crystal	symmetry	method	remark	enthalpy of formation [eV atom⁻¹]
TaTi3Si4	Pmm2	rSCAN	doubtful: it includes the strain energy of another functional's geometry	-0.42